With PET-OMat-S (machine-learned potential), we obtain for the Sc-Ti-Ni compound ScTiNi [Pnma] a volume of 17 Å³/atom.
Calculations on the palladium selenide Pd5Se [P-1] with LDA yield a volume of 15 Å³/atom.